First-principles data

When the etch step *RuO3 + *Cl → RuO3Cl(g) (the Ru is an adatom, and takes Cl from the terrace) on Ru(0001) with a terrace Cl coverage of 4.0 nm⁻² (in-plane supercell area: 1.01 nm2) is calculated with transition-state theory on rev-vdW-DF2//r²SCAN+rVV10 (remark: not checked against measurements; a higher saddle may lie on the way; a lower path may exist; a structure isn't fully relaxed; the products lie above the transition state), the log10 of the rate constant of crossing the barrier in s⁻¹ (25 °C) is -3.6, the log10 of the rate constant of crossing the barrier in s⁻¹ (250 °C) is 3.8 and the log10 of the rate constant of crossing the barrier in s⁻¹ (600 °C) is 7.8.